{"formula": "monoclinic Sn3Ge8Si", "sg": "Cm, #8", "case": "arsenic dopant on a germanium site (site 8 of 8), sublattice concentration 1/24", "xc": "PBEsol", "remark": "doubtful", "substitutional energy [eV]": 0.22}
{"formula": "monoclinic ordered Mg0.2Cd0.4Zn0.4O", "sg": "Cm, #8", "case": "gallium dopant on a zinc site (site 2 of 2), sublattice concentration 1/6", "xc": "WC", "remark": "doubtful: it includes the strain energy of another functional's geometry", "substitutional energy [eV]": -0.80}